Simulation summary

r2SCAN+rVV10 gives La3O3Se [R-3] a D_calc of 5.94 g/cc, a decomposition energy (negative if stable) of 36 meV atom⁻¹ and an E_coh of 6.73 eV per atom.
r2SCAN predicts that SmAuAs2 (samarium gold arsenide) [Pnma] has a D_calc of 9.65 g/cc, a decomposition energy (negative if stable) of 56 meV atom⁻¹ and a DOS at the Fermi level of 0.11 per eV per atom.
r2SCAN gives Al48HfGe11O96 [C2/m] a D_calc of 4.07 g/cc, a decomposition energy (negative if stable) of 22 meV atom⁻¹ and an E_coh of 6.15 eV per atom.
r2SCAN gives T2-Mo5SiB2 a D_calc of 8.74 g/cc, a decomposition energy (negative if stable) of 3 meV atom⁻¹, an E_coh of 6.07 eV per atom and a DOS at the Fermi level of 0.57 per eV per atom. In the lab, it shows a density of 8.81 g/cm³ (T2).
r2SCAN gives AgZn2AlSe4 (silver zinc aluminum selenide) [I-4] a D_calc of 5.11 g/cc, a decomposition energy (negative if stable) of 21 meV atom⁻¹ and an E_coh of 3.21 eV per atom.
r2SCAN+rVV10 predicts that CsAlSe2 (cesium aluminum selenide) [C2/c] has a D_calc of 4.21 g/cc, a decomposition energy (negative if stable) of -100 meV atom⁻¹ and an E_coh of 3.87 eV per atom.
r2SCAN gives Bi2O2(SO4) [P2_1/c] a D_calc of 6.37 g/cc, a decomposition energy (negative if stable) of 44 meV atom⁻¹ and an E_coh of 4.16 eV per atom.
r2SCAN gives Zr3Cu4Ge2 (zirconium copper germanide) [P-62m] a D_calc of 7.86 g/cc, a decomposition energy (negative if stable) of -18 meV atom⁻¹, an E_coh of 5.01 eV per atom and a DOS at the Fermi level of 0.36 per eV per atom.
r2SCAN gives Ga2Ti5N3 (gallium titanium nitride) [R-3m] a D_calc of 5.73 g/cc, a decomposition energy (negative if stable) of 13 meV atom⁻¹, an E_coh of 5.78 eV per atom and a DOS at the Fermi level of 0.57 per eV per atom.
r2SCAN predicts that In3AlAs4 (indium aluminum arsenide) [I-42m] has a D_calc of 5.18 g/cc, a decomposition energy (negative if stable) of 4 meV atom⁻¹ and an E_coh of 3.23 eV per atom.
r2SCAN+rVV10 predicts that Ge4Te3S [P2/c] has a D_calc of 5.70 g/cc, a decomposition energy (negative if stable) of 79 meV atom⁻¹ and an E_coh of 3.40 eV per atom.
r2SCAN gives Ti4MnRu3 [P4/mmm] a D_calc of 7.92 g/cc, a decomposition energy (negative if stable) of 4 meV atom⁻¹, an E_coh of 5.76 eV per atom and a DOS at the Fermi level of 0.31 per eV per atom.
HSE06 predicts that CsNd2CuS4 [Cmcm] has a D_calc of 4.85 g/cc and a decomposition energy (negative if stable) of -21 meV atom⁻¹.
r2SCAN gives CrAl3 intermetallic [I4/mmm] (spin-paired calculation) a D_calc of 3.98 g/cc, an E_coh of 3.60 eV per atom and a DOS at the Fermi level of 1.276 per eV per atom.
r2SCAN predicts that Zr2InN [R-3m] has a D_calc of 7.39 g/cc, a decomposition energy (negative if stable) of 37 meV atom⁻¹, an E_coh of 5.83 eV per atom and a DOS at the Fermi level of 0.42 per eV per atom. In the lab, Zr2InN (hexagonal, P63/mmc) shows a density of 7.53 g/cm³ (X-ray density).
r2SCAN+rVV10 gives Cs20CBi16 [P1] (no spin) a D_calc of 5.88 g/cc, an E_coh of 2.16 eV per atom and a DOS at the Fermi level of 0.337 per eV per atom.
r2SCAN gives Sc2Ge3O9 [P63/mcm] a D_calc of 4.13 g/cc, a decomposition energy (negative if stable) of 175 meV atom⁻¹ and an E_coh of 5.63 eV per atom.
r2SCAN gives TaIrZn [Cmcm] a D_calc of 16.05 g/cc, a decomposition energy (negative if stable) of 178 meV atom⁻¹, an E_coh of 5.85 eV per atom and a DOS at the Fermi level of 0.75 per eV per atom.
r2SCAN+U gives CoTiAs2O6 [C2/c] a D_calc of 4.51 g/cc and a decomposition energy (negative if stable) of 75 meV atom⁻¹.
r2SCAN+U predicts that Ba7La16Cu4CoPt4O40 [P1] has a D_calc of 7.29 g/cc and a decomposition energy (negative if stable) of 38 meV atom⁻¹.
r2SCAN gives BaCaZr2O6 (barium calcium zirconium oxide) [Imm2] a D_calc of 5.42 g/cc, a decomposition energy (negative if stable) of 44 meV atom⁻¹ and an E_coh of 6.81 eV per atom.
r2SCAN+rVV10 gives pyrite-type PtN2 a D_calc of 13.33 g/cc, a decomposition energy (negative if stable) of 299 meV atom⁻¹ and an E_coh of 4.97 eV per atom.
r2SCAN gives ReCd11As24 (rhenium cadmium arsenide) [C222] a D_calc of 5.92 g/cc, a decomposition energy (negative if stable) of 101 meV atom⁻¹ and an E_coh of 2.49 eV per atom.
r2SCAN+U predicts that PbV12O30 (lead vanadium oxide) [P1] has a D_calc of 4.02 g/cc and a decomposition energy (negative if stable) of 13 meV atom⁻¹.
r2SCAN+rVV10 gives HfGa intermetallic [P4/mmm] a D_calc of 11.54 g/cc, an E_coh of 5.32 eV per atom and a DOS at the Fermi level of 0.541 per eV per atom.
r2SCAN gives Ag8Cd16AuAl7O32 [C2] a D_calc of 6.47 g/cc, a decomposition energy (negative if stable) of 128 meV atom⁻¹ and an E_coh of 3.96 eV per atom.
r2SCAN+U predicts that Na3Fe3TiO8 [P2/m] has a D_calc of 4.04 g/cc and a decomposition energy (negative if stable) of 27 meV atom⁻¹.
r2SCAN+rVV10 gives In9SnTe6 (indium tin telluride) [I4/m] a D_calc of 6.64 g/cc, a decomposition energy (negative if stable) of 91 meV atom⁻¹, an E_coh of 2.88 eV per atom and a DOS at the Fermi level of 0.28 per eV per atom.
r2SCAN predicts that IrSb [P63/mmc] has a D_calc of 13.33 g/cc, a decomposition energy (negative if stable) of 97 meV atom⁻¹, an E_coh of 5.04 eV per atom and a DOS at the Fermi level of 0.45 per eV per atom.
r2SCAN gives cubic SrTiO3 [Pm-3m] a D_calc of 5.10 g/cc and a decomposition energy (negative if stable) of -46 meV atom⁻¹. As measured, it has a density of 5.13 g/cm³ (specific gravity).
r2SCAN predicts that GeSCl2 [Pnna] has a D_calc of 2.38 g/cc, a decomposition energy (negative if stable) of 7 meV atom⁻¹ and an E_coh of 3.16 eV per atom.
r2SCAN predicts that B2 ZrCo has a D_calc of 7.54 g/cc, an E_coh of 5.51 eV per atom and a DOS at the Fermi level of 0.52 per eV per atom. When ZrCo (Pm-3m) is measured, the density is 7.7 g/cm³.